{"compound": "wurtzite CdS", "space_group": "P63mc", "method": "PBEsol", "remark": "doubtful", "mean electronic relative permittivity": 6.522, "long-wavelength refractive index (mean over directions)": 2.554, "experimental value": "electronic permittivity = 5.23, refractive index = 2.506 (greenockite, at 589 nm)"}
{"compound": "TiGeO4", "space_group": "Cmmm", "system": "+1.6% biaxial strain in the (001) plane, other dimensions held", "method": "PBE", "remark": "doubtful", "mean electronic relative permittivity": 6.103, "long-wavelength refractive index (mean over directions)": 2.470}